rock-salt InSe (Fm-3m)
functional: PBE+D3(BJ)
near-Fermi-level density of states (DOS, window half-width ≈ 0.2 eV): 0.495 states/eV per atom